DFT results

We ran PET-OMAD-S (machine-learned potential) on BaSrW2O8 (No. 82) and found that its G_H is 27.08 GPa, its isotropic Young's modulus in the Voigt–Reuss–Hill (VRH) scheme is 71.25 GPa, its largest normal-mode wavenumber at the simulation cell's Brillouin-zone center is 910.4 cm^-1, its mixing enthalpy with respect to I41/a BaWO4 and I41/a SrWO4 is 8.919 meV/atom, its Voigt-Reuss-Hill Poisson ratio ν_VRH is 0.316 and its polycrystalline P-wave velocity is 3.952 km s⁻¹.

We ran PET-OMat-S (machine-learned potential) on FeCdSn2SbAs3 (No. 8) (remark: not the ground state) and found that its G_H is 15.68 GPa, its isotropic Young's modulus in the Voigt–Reuss–Hill (VRH) scheme is 41.99 GPa, its Voigt-Reuss-Hill Poisson ratio ν_VRH is 0.339, its polycrystalline P-wave velocity is 3.444 km s⁻¹, its aggregate shear-wave velocity V_S is 1.698 km s⁻¹ and its Debye temperature from elastic wave velocities is 185.4 K.

When barium selenate (No. 141) (using the SrSeO4 cell parameters) is calculated with GW (G₀W₀@HSE06), the calculated electronic band gap is 8.1 eV.

When PtZnAg2 (No. 99) is calculated with DFT-PBEsol, the density of states within about 0.2 eV of the Fermi energy is 0.259 states/eV per atom, the average electron speed at the Fermi level is 10.42 10⁵ m/s, the G_H is 46.80 GPa, the isotropic Young's modulus in the Voigt–Reuss–Hill (VRH) scheme is 126.9 GPa, the stiffness matrix element C11 is 224.7 GPa and the stiffness matrix element C12 is 88.55 GPa.

In experiments on HfNiSn (half-Heusler, F-43m), the band gap is 0.22 eV (approximate, undoped). We ran DFT (r2SCAN) on hafnium nickel stannide (No. 194) and found that its calculated electronic band gap is 0.0 eV.

We ran DFT (r2SCAN) on Cs2BaCd2O4 (No. 12) and found that its electron band mass is 0.41 m0.

When Ru7Pd (No. 229) is calculated with PBEsol+DMFT, the largest persistent d-electron local moment in the paramagnet is 0.582 μB, the largest instantaneous d-shell magnetic moment is 1.682 μB and the mass enhancement m*/m is 1.602.

We ran RS-DDH on CaBi2S4 (No. 166) and found that its calculated electronic band gap is 1.8 eV.